DFT results

Ti-Al compound Ti$_{3}$Al (Pmmn) | MEAM (force field) | relative energy vs. the P63/mmc polymorph 32.67 meV per atom
Au-Sn compound AuSn (R$\bar{3}$m) | PET-MAD-S 1.6 (machine-learned potential) | relative energy vs. the P63/mmc polymorph 74.48 meV per atom